DFT results

According to WC, a Br substitutional on Cl in SrH12O6Cl2 (P321, trigonal) (1 in every 4 substituted) has an energy of substitution of 0.4 eV.
According to LDA, Br substituting for Se in Cu2HfS2Se (P-1) (1 in 4) (remark: doubtful: it includes the strain energy of another functional's geometry) has an energy of substitution of 0.7 eV.
According to PBEsol, a Zn substitutional on Cd (site 4 of 4) in HgCd4SeTe4 (P1, triclinic) (1 in every 12 substituted) has an energy of substitution of 0.0 eV.
According to PBEsol, a Br substitutional on O (site 1 of 3) in BiAg2O3 (Pnn2, orthorhombic) (1 in every 12 substituted) has an energy of substitution of 0.4 eV.
At the MACE-MPA-0 (machine-learned potential) level, Zr substituting for Sc in Sc2HfIn (P4/mmm) (1 in 16) shows an energy of substitution of 0.1 eV.
According to PBEsol, a Sb substitutional on As (site 4 of 6) in BaAs2 (Pc, monoclinic) (1 in every 24 substituted) has an energy of substitution of 0.2 eV.
At the PET-MAD-S 1.6 (machine-learned potential) level, Pb substituting for Ga in CaRh3Ga2 (P6/mmm) (1 in 12) shows an energy of substitution of 1.7 eV.
At the r2SCAN+rVV10 level, a vanadium substitutional on Hf (next to 4 S, 1 Se and 1 Te) in Hf5S6Se2Te2 (Cm, monoclinic) (1 in every 10 substituted) (remark: doubtful: it includes the strain energy of another functional's geometry) shows an energy of substitution of 2.3 eV.
According to vdW-DF3-opt1, an Ag substitutional on Ru in AuRuNb6 (Pm-3, cubic) (1 in every 4 substituted) (remark: doubtful: it includes the strain energy of another functional's geometry) has an energy of substitution of 1.6 eV.
According to AM05, a Cu substitutional on Pt in AgPtNb6 (Pm-3, cubic) (1 in every 4 substituted) (remark: doubtful: it includes the strain energy of another functional's geometry) has an energy of substitution of 2.1 eV.
At the rVV10 level, an As substitutional on S (site 2 of 8) in SnTi2ZrS8 (P3m1, trigonal) (1 in every 24 substituted) shows an energy of substitution of 2.8 eV.
At the r2SCAN level, a Ni substitutional on Al in AlGa3Sb4 (Pm, monoclinic) (1 in every 4 substituted) shows an energy of substitution of 1.5 eV.
At the r2SCAN level, a Pt substitutional on Ni in AlNiRh2 (Fm-3m, cubic) (1 in every 8 substituted) shows an energy of substitution of 0.6 eV.
According to vdW-DF2, an Ag substitutional on Zn in Zn2Ba3P4 (C2/m, monoclinic) (1 in every 8 substituted) (remark: doubtful: it includes the strain energy of another functional's geometry) has an energy of substitution of 0.5 eV.
At the r2SCAN level, a Sc substitutional on Ta (14-fold site) in Al3Ta5 (Fmmm, orthorhombic) (1 in every 20 substituted) shows an energy of substitution of 0.5 eV.
According to PBEsol, Br substituting for Te in CuInSTe (Cc) (1 in 8) has an energy of substitution of 0.3 eV.
At the PBEsol level, a W substitutional on Hf in t-HfO2 (1 in every 16 substituted) (remark: doubtful: two programs disagree under PBEsol) shows an energy of substitution of 6.3 eV.
At the r2SCAN+D3(BJ)-ATM level, a Nb substitutional on Ta in TaHfSe (P4/nmm, tetragonal) (1 in every 8 substituted) shows an energy of substitution of -0.1 eV.
At the PBEsol level, a Cr substitutional on Mn in MnCu3LiSe4 (P-43m, cubic) (1 in every 4 substituted) shows an energy of substitution of -0.1 eV.
At the PBEsol level, Hf substituting for Ta (site 1 of 2) in Ta2WMoC4 (P3m1) (1 in 8) shows an energy of substitution of 0.6 eV.
According to r2SCAN+rVV10, C substituting for N (5-fold site) in Ca3MnN3 (Cmcm) (1 in 12) has an energy of substitution of 2.3 eV.
At the PBEsol level, a La substitutional on Sr (9-fold site) in SrGe2 (Pnma, orthorhombic) (1 in every 8 substituted) (remark: doubtful) shows an energy of substitution of -0.2 eV.
According to PET-OMat-S (machine-learned potential), a Si substitutional on Al in AlGa2Pt4Y (R-3m, rhombohedral) (1 in every 4 substituted) has an energy of substitution of 0.8 eV.
At the PET-OMat-S (machine-learned potential) level, an As substitutional on Se (site 4 of 4) in PdPt5Se12 (C2/m, monoclinic) (1 in every 24 substituted) (remark: doubtful: it includes the strain energy of another functional's geometry) shows an energy of substitution of 0.5 eV.